Q: What does PBEsol give for Cr substituting for Mn (next to 4 Fe and 4 Mn) in Mn3Fe3Co2 (P-4m2) (1 in 12) (remark: doubtful)?
A: The lattice parameter along the a axis is 3.959 Å, the c lattice constant is 5.620 Å, the mean distance between the dopant and its 8 nearest neighbours is 2.429 Å and the ΔV/V (per-atom volumes) is 0.370 %.

Task: estimate the PBEsol result for a thin (110)-oriented layer of copper (Cu) (approximately 9 Å thick, with Pd on the outermost Cu sites) (remark: doubtful).
Answer: near-Fermi-level density of states (DOS, window half-width ≈ 0.2 eV) 0.497 states/eV per atom

Q: What does PBEsol give for ZrSn2PtSe8 (P2/m) (remark: doubtful: it includes the strain energy of another functional's geometry)?
A: The E_f is -0.56 eV per atom.

Q: What does PBE give for the (110) surface of HfFeSe (F-43m) (8.1 Å film) (remark: doubtful)?
A: The surface energy is 1.33 J/m2.

Q: What does PBE give for the neutral N interstitial (N_{i}) in titanium aluminide (TiAl) (P-6m2) (36-site supercell, μ_Ti at the Ti-rich limit)?
A: The formation energy E_f is -1.72 eV.

Task: estimate the revPBE result for a 2D sheet of ordered W0.5Mo0.5Se0.25S0.75Te (remark: doubtful).
Answer: ionisation energy 5.51 eV

Q: What does HSE06@PBE give for the neutral O interstitial (O_{i}) in selenium (Se) (P3121) (biaxially strained by -0.8% in the (0001) plane, cell of 27 atoms)?
A: The theoretical largest energy gap near the Fermi level is 0.691 eV and the theoretical occupied-unoccupied gap is 0.691 eV.
In the lab, undoped Se (P3121) shows a band gap of 1.8 eV (298 K).

Q: What does PBEsol give for P substituting for Si (next to 4 Si) in Sn2GeSi5 (R3m) (1 in 20)?
A: The substitutional energy is 0.31 eV.

Task: estimate the rev-vdW-DF2 result for a 2D sheet of silver nitrite (AgNO2) (Imm2) (1-layer).
Answer: energy of cleavage 0.44 J/m2

Q: What does revPBE+D3(BJ) give for the (1 0 0) surface plane of CaC2-type lutetium dicarbide (7.0 Å slab)?
A: The near-Fermi-level density of states (DOS, window half-width ≈ 0.2 eV) is 0.251 states/eV per atom.

Q: What does PBEsol give for the (110) surface of rock-salt PbSe (Fm-3m) (13.1 Å film)?
A: The mean nearest-neighbour distance is 2.885 Å, the extent of the slab's atomic coordinates along the surface normal is 10.78 Å and the min. internuclear distance is 2.864 Å.

Q: What does PBE+rVV10L give for a thin (100)-oriented layer of TiMoSi2 (approximately 8 Å thick, indexed in the ordered unit cell, with Hf on the outermost Ti sites)?
A: The vacuum work function is 4.10 eV.